Calculated properties

1. Ba3In2O6 [I4/mmm]: r2SCAN + spin-orbit coupling ratio of a-axis electrical conductivity to relaxation time at 900 K without doping 0.0024 ×10¹⁸ per Ω m s, σ_cc/τ at zero doping and T = 900 K 0.00036 ×10¹⁸ per Ω m s
2. NiSnOS [P-1]: r2SCAN and HSE06 strongest IR peak position 516 cm⁻¹, integrated intensity of the strongest infrared absorption band 916 km/mol, combined IR intensity of all vibrational modes 2718 km/mol, wavenumber of the highest-lying longitudinal polar phonon 596 cm⁻¹
3. La2Te4O11 [C2/c], electrons: r2SCAN + spin-orbit coupling Seebeck coefficient (1e+18 cm⁻³ doping, 300 K) -645 μV K⁻¹, Seebeck coefficient (1e+19 cm⁻³ doping, 300 K) -446 μV K⁻¹, Seebeck coefficient (1e+20 cm⁻³ doping, 300 K) -249 μV K⁻¹, Seebeck coefficient (1e+21 cm⁻³ doping, 300 K) -64 μV K⁻¹
4. ZnWN2 [P63/mmc]: r2SCAN cohesion energy calculated with SO coupling 5.06 eV per atom
5. CaGeWO6 [P-31c], 300 K: r2SCAN median speed of heat-carrying phonons along the highest-κ direction 2.4 km s⁻¹, median lifetime of heat-carrying phonons along the direction of highest thermal conductivity 8.7 ps
6. rhombohedral chromium triiodide, 600 K: r2SCAN+U+rVV10 κ_ph ∥ a 1.6 W/m-K, lattice thermal conductivity along [010] 1.6 W/m-K, κ_ph ∥ c 0.31 W/m-K
7. LiHgPO4 [P-421m], electrons: r2SCAN + spin-orbit coupling Seebeck coefficient (1e+18 cm⁻³ doping, 900 K) -535 μV K⁻¹, Seebeck coefficient (1e+19 cm⁻³ doping, 900 K) -338 μV K⁻¹, Seebeck coefficient (1e+20 cm⁻³ doping, 900 K) -157 μV K⁻¹
8. ZnGa2SeS3 [P1]: r2SCAN (remark: signs depend on the cell's orientation) r41^el 2.34 pm/V, r52^el 2.34 pm/V, r63^el 2.38 pm/V, r11^el 0.27 pm/V, r53^el 0.30 pm/V, r31^el 0.28 pm/V